DFT results

At the DFT-HSE06 level, the (001) surface of NbPt2Pd6 in C2/m, no. 12 (5.9 Å film) (remark: doubtful: it includes the strain energy of another functional's geometry) shows a surface energy of 1.45 J/m2.
According to DFT-r2SCAN, the (110) surface of MgCu2SiS2Se2 in Fmm2, no. 42 (13.8 Å film) has a surface energy of 0.71 J/m2.
According to DFT-PBEsol, the (010) surface of α-lithium azide (8.2 Å film) has a surface energy of 0.20 J/m2.
According to DFT-r2SCAN, the (010) surface of RhNiCu2 in C2/m, no. 12 (6.4 Å film) (remark: doubtful) has a surface energy of 2.08 J/m2.
At the DFT-PBEsol level, the (010) surface of Ba2ZnNAs in P2_1/m, no. 11 (8.3 Å film) shows a surface energy of 0.76 J/m2.
At the DFT-r2SCAN level, the (100) surface of VPt4Pd2 in C2/m, no. 12 (8.6 Å film) shows a surface energy of 2.12 J/m2.
At the MACE-MPA-0 (machine-learned potential) level, the (110) surface of W4Pt5Cu in P4/mmm, no. 123 (7.7 Å film) shows a surface energy of 2.33 J/m2.
At the HSE12 level, the (110) surface of CoSn4 in I4_1/acd, no. 142 (8.7 Å film) (remark: doubtful: it includes the strain energy of another functional's geometry) shows a surface energy of 0.71 J/m2.
At the r2SCAN+D3(BJ)-ATM level, the (11-20) surface of MgLaSc2Pd4 in R-3m, no. 166 (11.4 Å film) (remark: doubtful: it includes the strain energy of another functional's geometry) shows a surface energy of 1.40 J/m2.
According to DFT-PBEsol, the (001) surface of HfPd2Au6 in C2/m, no. 12 (12.3 Å film) has a surface energy of 1.28 J/m2.
At the DFT-PBEsol level, the (100) surface of YTi2Rh2 in I4/mmm, no. 139 (4.2 Å film) shows a surface energy of 1.76 J/m2.
According to DFT-r2SCAN, the (110) surface of Rh2CuAl in Fm-3m, no. 225 (6.3 Å film) has a surface energy of 2.09 J/m2.
At the DFT-r2SCAN level, the (110) surface of AgSn4Se5 in I4/m, no. 87 (13.0 Å film) shows a surface energy of 0.26 J/m2.
According to DFT-PBEsol, the (010) surface of SrYAuSe3 in P2_1/m, no. 11 (6.1 Å film) has a surface energy of 0.83 J/m2.
At the DFT-r2SCAN level, the (110) surface of Mo5Pt4 in I4/mmm, no. 139 (5.9 Å film) shows a surface energy of 2.23 J/m2.
According to OFR2, the (100) surface of ordered LaP0.8Sb0.2 in C2/m, no. 12 (18.6 Å film) (remark: doubtful: it includes the strain energy of another functional's geometry) has a surface energy of 1.41 J/m2.
At the vdW-DF3-opt1 level, the (10-10) surface of BaMo3Se3 in P63/m (7.7 Å film) (remark: doubtful: it includes the strain energy of another functional's geometry) shows a surface energy of 0.47 J/m2.
At the DFT-PBEsol level, the (110) surface of La2Ni3 in Cmce (6.6 Å film) shows a surface energy of 1.25 J/m2.
According to DFT-HSE06, the (100) surface of CeRu2P2 in I4/mmm, no. 139 (6.0 Å film) (remark: doubtful: it includes the strain energy of another functional's geometry) has a surface energy of 2.04 J/m2.
At the PET-OMAD-S (machine-learned potential) level, the (100) surface of TiNb4 in C2/m (13.4 Å film) shows a surface energy of 2.34 J/m2.
According to BEEF-vdW, the (100) surface of potassium manganese trichloride in P4/mbm, no. 127 (3.4 Å film) (remark: not the ground state; doubtful: it includes the strain energy of another functional's geometry) has a surface energy of 0.25 J/m2.
According to DFT-PBEsol, the (0001) surface of Sc4IrNi2 in R-3m, no. 166 (21.5 Å film) has a surface energy of 1.07 J/m2.
According to BLYP, the (100) surface of ZrMoSi in Pnma, no. 62 (6.9 Å film) (remark: doubtful: it includes the strain energy of another functional's geometry) has a surface energy of 2.35 J/m2.
According to HSEsol, the (110) surface of MgScNiCu in F-43m, no. 216 (8.8 Å film) (remark: doubtful: it includes the strain energy of another functional's geometry) has a surface energy of 1.38 J/m2.
According to DFT-PBEsol, the (101) surface of CaCo2As2 in I4/mmm (3.7 Å film) has a surface energy of 1.18 J/m2.
According to optB88-vdW, the (010) surface of Sc2Pt2Ga3Al in Cm (4.2 Å film) (remark: doubtful: it includes the strain energy of another functional's geometry) has a surface energy of 1.54 J/m2.
According to SG4, the (101) surface of Hf2TiGe2 in P4/mbm (9.8 Å film) (remark: doubtful: it includes the strain energy of another functional's geometry) has a surface energy of 2.40 J/m2.
At the DFT-HSE06 level, the (110) surface of Ti3Se in I-4, no. 82 (14.2 Å film) (remark: doubtful: it includes the strain energy of another functional's geometry) shows a surface energy of 1.63 J/m2.
According to HSE03, the (010) surface of AgCd2GaSe4 in Cm, no. 8 (10.4 Å film) (remark: doubtful: it includes the strain energy of another functional's geometry) has a surface energy of 0.21 J/m2.
At the HISS level, the (100) surface of Fe2Co5Ge in Pbam (12.2 Å film) (remark: doubtful: it includes the strain energy of another functional's geometry) shows a surface energy of 1.76 J/m2.
According to DFT-PBEsol, the (001) surface of germanium(IV) oxide in Pnma, no. 62 (12.2 Å film) has a surface energy of 1.60 J/m2.
At the DFT-HSE06 level, the (100) surface of BaSrCdPBi in Cmc21 (9.2 Å film) shows a surface energy of 0.63 J/m2.